Task: estimate the MS-B86bl result for K2BaSrI6 [C2/m].
Answer: formation energy -1.73 eV per atom

Task: estimate the PBEsol result for Ga4PN2Sb [Pm] (remark: doubtful: it relaxed to a cell whose proportions differ from the given one's by over 8%).
Answer: formation energy -0.16 eV per atom

Q: What does HSE06 give for ordered Sr₀.₇₅Ca₀.₂₅O₂ [P2, No. 3]?
A: The formation energy is -1.93 eV per atom.

Task: estimate the LDA result for Au₄PdIn [C2/m, No. 12].
Answer: formation energy -0.17 eV per atom

Q: What does r2SCAN give for PdPtGe2S4Se2 [Cm] (remark: doubtful: it includes the strain energy of another functional's geometry)?
A: The formation energy is -0.43 eV per atom.

Task: estimate the rVV10 result for Zr₃S₃SeTe₂ [P31m, No. 157].
Answer: formation energy -1.35 eV per atom

Task: estimate the r2SCAN result for Au3Zn [Pm-3m].
Answer: formation energy -0.12 eV per atom

Task: estimate the r2SCAN result for In₄BSb₅ [Imm2, No. 44].
Answer: formation energy -0.02 eV per atom

Q: What does r2SCAN give for ZrPdCu [I4mm, No. 107]?
A: The formation energy is -0.51 eV per atom.

Q: What does r2SCAN+SOC give for ordered In₀.₆₂₅Al₀.₃₇₅Sb [Cm, No. 8] (remark: doubtful: it includes the strain energy of another functional's geometry)?
A: The formation energy is -0.25 eV per atom.

Task: estimate the RPA@r2SCAN result for CsGaPH [P3m1, No. 156].
Answer: formation energy -0.45 eV per atom

Q: What does vdW-DF give for Cu₂CdSiO₄ [C2/m, No. 12]?
A: The formation energy is -1.41 eV per atom.

Task: estimate the r2SCAN result for NaMg₂InSe₄ [I4̄2m, No. 121].
Answer: formation energy -1.22 eV per atom

Task: estimate the MS-B86bl result for LaIrRh [Imma] (remark: doubtful: it includes the strain energy of another functional's geometry).
Answer: formation energy -0.69 eV per atom

Q: What does r2SCAN give for NbRuRhAl [P4mm, No. 99]?
A: The formation energy is -0.69 eV per atom.

Task: estimate the r2SCAN+rVV10 result for ordered Mn₂In₀.₅Al₀.₅ [Cmmm, No. 65] (remark: doubtful: the reference from which the result counts may be unsound).
Answer: formation energy 0.28 eV per atom

Q: What does LDA give for Pb₄Zn₂SeTe₅ [P3m1, No. 156] (remark: doubtful: it includes the strain energy of another functional's geometry)?
A: The formation energy is -0.27 eV per atom.

Task: estimate the HSE06 result for HfIn₂Sn [I4̄m2, No. 119].
Answer: formation energy -0.12 eV per atom

Q: What does rVV10 give for InSbS₄ [P2/m, No. 10]?
A: The formation energy is -0.36 eV per atom.

Q: What does PBEsol give for CoIr₃Pt₈ [C2/m, No. 12]?
A: The formation energy is 0.05 eV per atom.

Task: estimate the WC result for Li₂YAlO₄ [I4̄2m, No. 121] (remark: doubtful: it includes the strain energy of another functional's geometry).
Answer: formation energy -2.98 eV per atom

Q: What does SCAN+rVV10 give for ordered Sr₀.₅Ca₀.₅F₂ [P4/mmm, No. 123]?
A: The formation energy is -4.29 eV per atom.

Task: estimate the rVV10 result for Sn₃GeS₂Se₆ [Pm, No. 6].
Answer: formation energy -0.28 eV per atom

Task: estimate the r2SCAN+D3(BJ) result for hafnium molybdate (HfMo₂O₈) [P3̄m1, No. 164].
Answer: formation energy -2.55 eV per atom

Q: What does PBEsol give for LiYOS [P4/nmm]?
A: The formation energy is -2.53 eV per atom.

Q: What does HSE06 give for InAl₂BSb₄ [Amm2, No. 38] (remark: doubtful: it includes the strain energy of another functional's geometry)?
A: The formation energy is 0.06 eV per atom.

Task: estimate the rev-vdW-DF2 result for ZrTa₂Al₄ [I4/mmm, No. 139].
Answer: formation energy -0.36 eV per atom

Task: estimate the LDA result for IrNiCu [I4mm, No. 107].
Answer: formation energy 0.11 eV per atom

Task: estimate the PET-OMAD-S (machine-learned potential) result for WRu [Pmma, No. 51].
Answer: formation energy 0.05 eV per atom

Task: estimate the optB88-vdW result for MgLaMn₂Al [I4̄m2, No. 119].
Answer: formation energy 0.06 eV per atom

Q: What does PET-MAD-S 1.6 (machine-learned potential) give for PbZnSSe [P6₃mc, No. 186]?
A: The formation energy is -0.64 eV per atom.

Q: What does LDA give for Zn₃PI₃ [Pm, No. 6]?
A: The formation energy is -0.65 eV per atom.